Simulation summary

GGA-PBE gives SiGeO4 (Cmmm) (1 + 1 superlattice) a mean distance from Si to its 6 nearest neighbours of 1.813 Å.